Calculated properties

amorphous InGaZnO<sub>4</sub> quenched at 270 K/ps, O atom (bonded to 1 In, 1 Ga and 1 Zn at 1.83 to 2.16 Å), defect-free, quenched sample 4
functional: LAK on r2SCAN geometries
remark: such values missed their lab check; a learned potential made the glass; the sign means little, as η is near 1
¹⁷O quadrupole coupling constant (C_Q): -4.36 MHz